Simulation summary

orthorhombic ScCoAl4 (Cmcm)
functional: DFT-r2SCAN
electrons per atom (filled shells, Sc 3d): 1.9
band centre from the Fermi level (filled shells, Sc 3d): -1.95 eV
electrons per atom (filled shells, Co 3d): 8.1
band centre from the Fermi level (filled shells, Co 3d): -1.69 eV
electrons per atom (filled shells, Al 3p): 2.2
band centre from the Fermi level (filled shells, Al 3p): -3.54 eV

Cs2TcOF5 (I4mm)
functional: DFT-r2SCAN
mean Bader basin volume (Cs): 35.4 Å³
mean Bader basin volume (Tc): 9.6 Å³
mean Bader basin volume (O): 17.3 Å³
mean Bader basin volume (F): 16.3 Å³

orthorhombic SrNi2In5 (Immm)
functional: DFT-r2SCAN
quadrupole coupling size (Ni): 2.29 MHz
highest NQR line (Ni): 1.25 MHz

orthorhombic Hf3ZrN (Immm)
functional: DFT-r2SCAN
states at Fermi level with spin-orbit coupling: 0.90 per eV per atom
cohesive energy with spin-orbit coupling: 6.42 eV/atom

CuZnIrO4 (Imma)
functional: r²SCAN+U
mean Bader charge (Cu): 1.19 e
mean Bader charge (Zn): 1.34 e
mean Bader charge (Ir): 1.76 e
mean Bader charge (O): -1.07 e

GaV4S8 (F-43m)
functional: DFT-r2SCAN
mean Bader basin volume (Ga): 12.5 Å³
mean Bader basin volume (V): 9.2 Å³
mean Bader basin volume (S): 22.4 Å³

trigonal CsGdCr2O8 (P-3m1)
functional: DFT-HSE06
computed least direct gap: 4.05 eV

trigonal RbKHg2BiSb (P3m1)
functional: DFT-HSE06
computed band gap: 0.0 eV

RbNiUTe3 (P21/m)
functional: r²SCAN+rVV10
volume: 33 Å³/atom

monoclinic KBiGeS4 (P21/c)
functional: r²SCAN+rVV10 shifted to the HSE06 gap
refractive index at 589 nm (nearly perpendicular to the ab plane): 2.59
refractive index at 589 nm (along b): 2.75
refractive index at 589 nm (at 8° from a): 2.80

rhombohedral LaSc2Pd4Al (R-3m)
functional: DFT-r2SCAN
field gradient Vzz (La): -1.16 ×10²¹ V/m²
field gradient's asymmetry (La): 0.00
quadrupole coupling size (La): 5.79 MHz
highest NQR line (La): 1.24 MHz
field gradient Vzz (Sc): 4.07 ×10²¹ V/m²
field gradient's asymmetry (Sc): 0.00

hexagonal LaRh3Ga2 (P6/mmm)
functional: DFT-r2SCAN
plasma frequency: 5.36 eV
rms Fermi velocity: 5.99 ×10⁵ m/s
resistivity times mean free path: 11.6 ×10⁻¹⁶ Ω m²
lowest plasma frequency: 3.33 eV
highest plasma frequency: 8.01 eV
resistivity times mean free path along best axis: 5.64 ×10⁻¹⁶ Ω m²